{"compound": "ZrSiTe", "space_group": "P4/nmm", "system": "r2SCAN structure", "method": "LAK", "remark": "without dispersion, so weakly bound layers or chains may lie too far apart", "product ρλ of resistivity and mean free path (constant mean free path, along a) [×10⁻¹⁶ Ω m²]": 20.5, "product ρλ of resistivity and mean free path (constant mean free path, along c) [×10⁻¹⁶ Ω m²]": 186, "product ρλ of resistivity and mean free path (constant mean free path, from the conductivity's mean over directions) [×10⁻¹⁶ Ω m²]": 29.1}
{"compound": "orthorhombic TaOsTe₄", "space_group": "No. 31", "system": "r2SCAN-optimized geometry with lattice parameters a < b < c", "method": "r²SCAN", "remark": "without dispersion, so weakly bound layers or chains may lie too far apart", "product ρλ of resistivity and mean free path (constant mean free path, along a) [×10⁻¹⁶ Ω m²]": 29.7, "product ρλ of resistivity and mean free path (constant mean free path, along b) [×10⁻¹⁶ Ω m²]": 119, "product ρλ of resistivity and mean free path (constant mean free path, along c) [×10⁻¹⁶ Ω m²]": 290, "product ρλ of resistivity and mean free path (constant mean free path, from the conductivity's mean over directions) [×10⁻¹⁶ Ω m²]": 65.9}